Computed values

## monoclinic Pd7In5 (C2/m, No. 12)
r2SCAN meta-GGA results
Bader volume averaged over Pd sites: 18.7 Å^3
Bader volume averaged over In sites: 16.5 Å^3

## trigonal V8Ga4CN3 (P-3m1, No. 164)
r2SCAN meta-GGA results
Bader volume averaged over V sites: 9.6 Å^3
Bader volume averaged over Ga sites: 17.5 Å^3
Bader volume averaged over C sites: 10.3 Å^3
Bader volume averaged over N sites: 9.7 Å^3

## orthorhombic CaNiGa2 (Cmcm, No. 63)
r2SCAN meta-GGA results
Bader volume averaged over Ca sites: 13.9 Å^3
Bader volume averaged over Ni sites: 16.9 Å^3
Bader volume averaged over Ga sites: 20.5 Å^3

## Dy3InS6 (Pnnm)
r2SCAN meta-GGA results
Bader volume averaged over Dy sites: 15.5 Å^3
Bader volume averaged over In sites: 14.7 Å^3
Bader volume averaged over S sites: 25.2 Å^3

## MnN2F2 (C2/m)
r2SCAN+rVV10 results
Bader volume averaged over Mn sites: 10.4 Å^3
Bader volume averaged over N sites: 16.3 Å^3
Bader volume averaged over F sites: 14.7 Å^3

## tetragonal NiPd4In5 (P4/mmm, No. 123)
r2SCAN meta-GGA results
Bader volume averaged over Ni sites: 14.2 Å^3
Bader volume averaged over Pd sites: 18.4 Å^3
Bader volume averaged over In sites: 16.4 Å^3

## orthorhombic Ba4Sb2SiS11 (Cmc2_1, No. 36)
r2SCAN+rVV10 results
Bader volume averaged over Ba sites: 26.3 Å^3
Bader volume averaged over Sb sites: 22.7 Å^3
Bader volume averaged over Si sites: 5.4 Å^3
Bader volume averaged over S sites: 28.5 Å^3

## triclinic C4H2Cl2O3 (P-1, No. 2)
r2SCAN+rVV10 results
Bader volume averaged over C sites: 7.0 Å^3
Bader volume averaged over H sites: 3.6 Å^3
Bader volume averaged over O sites: 15.0 Å^3
Bader volume averaged over Cl sites: 30.2 Å^3